## Cs2NaTmF6 [Fm-3m]
GGA-PBE results
density: 4.96 g/cm³
signed distance to the hull of all other phases (positive above): -45 meV per atom

## CsKI2 [R-3m]
r2SCAN+rVV10 results
density: 3.58 g/cm³
signed distance to the hull of all other phases (positive above): 28 meV per atom
atomization energy per atom: 2.87 eV atom⁻¹

## NiSeO4 [Cmcm]
r2SCAN+U results
density: 4.77 g/cm³
measured: density 4.808 g/cm³ (NiSO4 type, 298 K, X-ray density, X-ray powder diffraction)

## Cs2CuBi [Cmcm]
r2SCAN+rVV10 results
density: 5.47 g/cm³
signed distance to the hull of all other phases (positive above): 96 meV per atom
atomization energy per atom: 2.38 eV atom⁻¹

## Ba3Mn9Sb2As6 [Imm2]
r2SCAN+rVV10 results
density: 5.68 g/cm³
signed distance to the hull of all other phases (positive above): 28 meV per atom
atomization energy per atom: 3.86 eV atom⁻¹

## KIn2NbS4 [I-42m]
r²SCAN results
density: 3.64 g/cm³
signed distance to the hull of all other phases (positive above): 180 meV per atom

## NaYbSi2O6 [C2/c]
r²SCAN results
density: 4.71 g/cm³
signed distance to the hull of all other phases (positive above): -7 meV per atom
atomization energy per atom: 6.00 eV atom⁻¹

## LiMnWCl6 [C2]
r2SCAN+U results
density: 3.59 g/cm³
signed distance to the hull of all other phases (positive above): -9 meV per atom

## K2TlAc3Se6 [I41/amd]
r2SCAN+rVV10 results
density: 6.03 g/cm³
signed distance to the hull of all other phases (positive above): 45 meV per atom
atomization energy per atom: 4.57 eV atom⁻¹

## K3RuO4 [P-1]
r²SCAN results
density: 3.46 g/cm³
atomization energy per atom: 4.01 eV atom⁻¹

## rutile-type SiO2
GGA-PBE results
density: 4.13 g/cm³
atomization energy per atom: 6.19 eV atom⁻¹
measured: density 4.3 g/cm³ (stishovite, approximate), cohesive energy 1809.7 kJ/mol (stishovite, 298 K, enthalpy of atomisation from thermochemical data)

## Na2C2 [I41/acd]
r²SCAN results
density: 1.64 g/cm³
atomization energy per atom: 4.23 eV atom⁻¹
measured: density 1.6 g/cm³ (X-ray)

## CuNb3S6 [P6322]
r2SCAN+rVV10 results
density: 5.05 g/cm³
signed distance to the hull of all other phases (positive above): -17 meV per atom
atomization energy per atom: 5.45 eV atom⁻¹
DOS at E_F: 0.66 per eV per atom

## MnTcBr4Cl2 [C2]
r2SCAN+U results
density: 3.92 g/cm³
signed distance to the hull of all other phases (positive above): -9 meV per atom

## LaPt2Si2 [P4/nmm]
GGA-PBE results
density: 10.50 g/cm³
atomization energy per atom: 6.00 eV atom⁻¹
DOS at E_F: 0.55 per eV per atom

## Rb5AuBi2 [C2/m]
r²SCAN results
density: 4.66 g/cm³
signed distance to the hull of all other phases (positive above): 5 meV per atom
atomization energy per atom: 1.97 eV atom⁻¹